First-principles data

Task: estimate the PBEsol result for the hexagonal La2O2S(11-20) surface (6.0-Å-thick slab).
Answer: mean NN distance 2.421 Å, film thickness measured between the outermost atomic centers 4.127 Å and shortest interatomic distance 2.257 Å

Q: What does vdW-DF-cx give for the (100) surface of TiNbO4 (Cmmm) (9.9 Å film)?
A: The E_surf is 1.2 J/m2.

Q: What does HSE06@PBE give for the monoclinic BiAlO3(100) surface (#12) (11.8-Å-thick slab)?
A: The E_vac − E_CBM is 3.2 eV.

Task: estimate the optB88-vdW result for As substituting for Si (AsSi) in orthorhombic TiSi (#65) (biaxial ε_∥ = +0.8% on (010), doping level 1/16).
Answer: electronic DOS in a window of about ±0.4 eV centered on the Fermi energy 0.612 states/eV per atom